First-principles data

r2SCAN gives Pb$_{3}$SnSeTe$_{3}$ (space group #123) (+2% biaxial strain in the (001) plane) an ε$_{⊥}$ (normal to the (001) plane) of -0.176 %.
PBEsol predicts that Ti$_{3}$B$_{4}$ (space group #71) has a DOS within ~0.2 eV of E$_{F}$ of 0.346 states/eV per atom.
PET-OMAD-S (machine-learned potential) predicts that Nb$_{3}$Ru (space group #71) has an E − E(P4/mmm) of 14.63 meV per atom.
r2SCAN gives Lu$_{2}$Y$_{2}$GaN$_{5}$ (space group #166) (on the lattice of Lu2In2GaN5) (remark: without LO-TO splitting) a highest phonon wavenumber at q = 0 (without LO–TO splitting) of 644 cm⁻¹.
PBEsol+DMFT predicts that Y$_{3}$FeSb (space group #221) has a largest screened d-shell local moment in the paramagnetic phase of 0.187 μ_B, a maximum short-time (τ = 0) d-shell moment of 1.645 μ_B and a QP mass enhancement of 1.073.
SOGGA gives Sc2FeRuIn2 (space group Amm2) an atomic volume of 17.1 Å³ per atom.
PET-OMAD-S+D3(BJ) (machine-learned potential) gives Ga$_{3}$TeSe$_{2}$ (space group #8) a lowest zone-center optical phonon frequency (negative if imaginary) of 44.26 cm⁻¹.
r2SCAN+D3(BJ)-ATM predicts that LiCuGa2SeS3 (space group Cm) has a formation energy of -0.94 eV per atom.
BEEF-vdW gives AuGeTe$_{4}$ (space group #12) a DOS within ~0.2 eV of E$_{F}$ of 0.536 states/eV per atom.
HSE06 gives PtAu$_{2}$Cu$_{4}$ (space group #139) a DOS within ~0.2 eV of E$_{F}$ of 0.226 states/eV per atom.
vdW-DF3-opt1 predicts that T′-La$_{2}$CuO$_{4}$ (space group #139) (-1% biaxial strain in the (001) plane) has a DOS within ~0.2 eV of E$_{F}$ of 0.114 states/eV per atom, a strain energy per atom of 3.225 meV per atom and a ⟨σ$_{∥}$⟩ (tension positive) of -3.390 GPa.
SevenNet-0 (machine-learned potential) predicts that AlSiO$_{3}$ (space group #162) has a formation energy of -2.64 eV per atom.